Simulation summary

Task: estimate the B2GP-PLYP-D3(BJ)//ωB97X-D3(BJ) result for Ru(CO)$_2$(N$_2$) → Ru(CO)$_2$ + N$_2$ (gas phase) (remark: not checked against measurements).
Answer: bond dissociation energy at 0 K 0.93 eV

Task: estimate the CCSD(T)//ωB97X-D3(BJ) result for IrCl(OH) → IrCl + OH (gas phase) (remark: not checked against measurements).
Answer: bond dissociation energy at 0 K 3.87 eV

Task: estimate the r2SCAN-D4//ωB97X-D3(BJ) result for the gas-phase dissociation Mo(EtCp)(CO)2(NO) → Mo(EtCp)(CO)2 + NO (remark: not checked against measurements).
Answer: bond dissociation energy at 0 K 3.78 eV

Q: What does PBE0-D3(BJ)//ωB97X-D3(BJ) give for the gas-phase dissociation PCl2(NEtMe) → PCl2 + NEtMe (remark: not checked against measurements)?
A: The bond dissociation energy at 0 K is 2.94 eV.

Q: What does B2GP-PLYP-D3(BJ)//ωB97X-D3(BJ) give for the gas-phase dissociation GeMe2(vinyl) → GeMe2 + C2H3 (remark: not checked against measurements; a structure keeps a stray imaginary mode)?
A: The bond dissociation energy at 0 K is 2.51 eV.

Task: estimate the r2SCAN-D4//ωB97X-D3(BJ) result for the gas-phase dissociation CH2FCF2 → CH2FCF + F (parent molecule: 1,1,2-trifluoroethyl radical) (remark: not checked against measurements).
Answer: bond dissociation energy at 0 K 4.91 eV

Task: estimate the ωB97M-V//ωB97X-D3(BJ) result for the gas-phase dissociation AlMe2(OH) → AlMe(OH) + CH3 (remark: not checked against measurements).
Answer: bond dissociation energy at 0 K 3.62 eV

Task: estimate the PBE0-D3(BJ)//ωB97X-D3(BJ) result for the gas-phase dissociation GeMe3(OSiMe3) → GeMe2(OSiMe3) + CH3 (remark: not checked against measurements).
Answer: bond dissociation energy at 0 K 3.34 eV